Calculated properties

Compound & Symmetry & Case & Theory & Remark & Result \\
\hline
Cs3LiAg2TeS2 & Cmcm & - & HSE06+D3 & - & computed Eg (direct) 1.92 eV; bandgap calculated with spin–orbit coupling (SOC) 1.89 eV; theoretical density 5.06 g/cm^3; E_compound − E_competing phases 39 meV atom⁻¹ \\
beta′-As2Te3 & - & - & the study of doping limits (r2SCAN+rVV10, against HSE06's band edges) & - & E_CBM − E_pin for n-type doping 0.28 eV; Fermi-level limit for hole doping, measured upward from the top of the valence band -0.08 eV; lower of the n-type and p-type doping limits -0.08 eV \\
monoclinic LiHTeO4 & Pc & (101) surface plane & r2SCAN+D4 & may be polar & surface energy σ 0.7 J/m2 \\
hexagonal W12C12H & P-6m2 & - & DFT-r2SCAN & - & mean atomic volume 10 Å3/atom \\